Simulation summary

At the r2SCAN meta-GGA level, interstitial fluorine at the basal 90° Shockley partial with an carbon core in silicon carbide [P6$_3$mc] (4H polytype, Burgers vector 1/3⟨1-100⟩, line along ⟨11-20⟩, glide plane (0001), core structure: glide set, with the single-period reconstruction, one defect per 12.3 Å of line) shows a distance from F to its nearest atom (at the core, charge +2) of 1.76 Å, a Löwdin charge of F (at the core, charge +2) of -0.39 e, a distance of its best site from the core's centre (charge +2) of 1.4 Å and an excess Voronoi volume of its best site in the clean core (charge +2) of -1.8 %.